DFT results

1. InIr2O6 (P21/m), interstitial Zn: r2SCAN relaxation volume of one Zn interstitial 9.4 Å^3, Δμ_tot of the cell upon incorporation of a single Zn atom 0.69 Bohr magnetons
2. Pb2ZrTiO6 (No. 99), Zn_i center: r2SCAN relaxation volume of one Zn interstitial 11.3 Å^3, Δμ_tot of the cell upon incorporation of a single Zn atom 1.9 Bohr magnetons